Simulation summary

- amorphous SiO2 with 4.1 OH per nm², Mo(CO)6 adsorbed on a full inhibitor layer of benzotriazole (bound by benzotriazole + OH* → C6H4N3* + H2O; 2.1 per nm²), 1.45 nm² cell: optB88-vdW//r²SCAN+rVV10 (remark: not checked against measurements; one patch of a glass that a learned potential made; the slab has a lower form) molecular adsorption energy (negative if bound) -0.93 eV
- gas-phase dissociative electron attachment e⁻ + SiMe2(nPr) → SiMe(nPr)⁻ + CH3: CCSD(T)//ωB97X-D3(BJ) (remark: not checked against measurements) thermochemical threshold energy at 0 K 2.12 eV
- elementary step SiH₂I₂* → SiHI₂* + H* at the Co/Si-terminated (100) surface of CoSi: r²SCAN+rVV10//rev-vdW-DF2 (remark: the same calculation in rev-vdW-DF2 missed its lab check; it probably has a faster way to split; an earlier saddle may be higher; the slab's lower magnetic state isn't used) energy of the transition state relative to the gas-phase reactant -2.00 eV
- originally adsorbate-free β-Si₃N₄(101̄0) with 4.5 × 10¹⁴ N atoms/cm² each replaced by 3 Cl, reaction N(surface) + 3/2 Cl2(g) → 3 Cl(surface) + 1/2 N2(g), in-plane supercell area: 1.32 nm2: RPBE//r²SCAN+rVV10 (remark: not checked against measurements; a rebuilt layer, which a real surface needn't reach) mean reaction energy (from zero up to this coverage) -5.54 eV
- clean Co(0001) surface, reaction Ru(EtCp)2 → Ru(EtCp)* + EtCp* (Ru(EtCp)2 = bis(ethylcyclopentadienyl)ruthenium) at a full inhibitor layer of aniline (bound by aniline → C6H6N* + ½ H2; 2.0 per nm²), less one molecule per cell,, surface cell area 1.47 nm², p = 10 Pa: transition-state theory on optB88-vdW//r²SCAN+rVV10 (remark: not checked against measurements; from a constrained structure, not a true saddle; the product can fall back, so it assumes a further step that takes 1 s; the top may be a constrained point on the way into the layer; with estimated vibrations) log10 of the net rate per site in s⁻¹, ignoring competing reactions (150 °C) 4.1, log10 of the net rate per site in s⁻¹, ignoring competing reactions (250 °C) 2.9, log10 of the net rate per site in s⁻¹, ignoring competing reactions (350 °C) 0.4
- titanium monosilicide (space group Pnma, No. 62), 0.2 atomic percent excess titanium: RPBE + transition-state theory with r²SCAN vibrations (remark: the same calculation in r2SCAN missed its lab check on diffusion in compounds; leaves out a mechanism that could be faster; a lower path may exist) Arrhenius activation energy at 300 °C of the net-transport (not tracer) diffusivity of whole formula units (along a) 3.21 eV, log10 of the net-transport (not tracer) diffusivity of whole formula units in cm²/s at 100 °C (along a) -45.3, log10 of the net-transport (not tracer) diffusivity of whole formula units in cm²/s at 300 °C (along a) -30.2, log10 of the net-transport (not tracer) diffusivity of whole formula units in cm²/s at 400 °C (along a) -26.0
- a shorted capacitor of tetragonal (P4mm) PbTiO3 (001) between Ir-ended IrAl(001) electrodes, 16 cation planes thick, ending in TiO2 below and PbO above, CsCl-type IrAl strained to fit the film, abrupt single-domain model, at the bottom electrode: spin-polarized r²SCAN+rVV10 on geometries relaxed without spin (remark: the same calculation in r2SCAN+rVV10 missed its lab check; the electrode is strained by up to 8.3%; carriers spilled into the film in r2SCAN+rVV10, so barriers and fields reflect a pinned band edge, not the interface; includes any change in the interface's bonding) change in the electron barrier on polarization switching (pointing away from the electrode minus toward it) 1.03 eV
- an interstitial O2 molecule in amorphous In-Ga-Zn oxide (In:Ga:Zn = 2:3:1), at a site beside a void where it rests at charge 0 as a triplet O2 molecule, with O bonded to no metal, and O bonded to no metal, Fermi level at the conduction band minimum, against O2 gas: HISS (remark: a learned potential made the glass; not checked against measurements, and a related check on crystals missed; without dispersion; one site in one model; includes a lasting rearrangement of the glass) formation energy (charge -2) -1.38 eV
- IrO2 (space group P42/mnm), rutile-type structure, in tension along [100], other stresses relaxed: r2SCAN (remark: run without spin, though a magnetic state lies lower at the highest stress) strain energy (at 15% tensile strain) 96.4 meV/atom, strain energy (at 17.5% tensile strain) 136.0 meV/atom, strain energy (at 20% tensile strain) 183.1 meV/atom, strain energy (at 22.5% tensile strain) 237.6 meV/atom, strain energy (at 25% tensile strain) 298.6 meV/atom, strain energy (at 27.5% tensile strain) 364.8 meV/atom
- HfO₂:Sr (Pca2₁, 3.12% cation-site substitution, 1.56% of O sites vacant for charge balance), (001) epitaxial film, biaxial strain of -3%, alloy modelled by one Hf₃₁SrO₆₃ SQS, spatially uniform switching where the spacer layers turn polar and the polar layers turn into spacers: LDA (remark: the same calculation in r2SCAN+rVV10 missed its lab check; real films switch at far lower fields) intrinsic coercive field from the path's steepest slope (forward) 15.1 MV/cm, intrinsic coercive field from the path's steepest slope (backward) 13.9 MV/cm
- cyclo[CH2CH2CHCHCH] adsorbed on Si-terminated HfSi(210) (axes b < c < a): optB88-vdW//rev-vdW-DF2 (remark: the same calculation in rev-vdW-DF2 missed its lab check) formation energy (against CH4(g) and H2(g)) 4.59 eV
- single gas-phase pair of neutral Te and Ba atoms, lowest-lying state found, unrestricted orbitals: scalar-relativistic r²SCAN net number of unpaired spins (0.35 Å apart) 2, net number of unpaired spins (0.4 Å apart) 2, net number of unpaired spins (0.45 Å apart) 2, net number of unpaired spins (0.5 Å apart) 2, net number of unpaired spins (0.7 Å apart) 0.00, net number of unpaired spins (0.8 Å apart) 4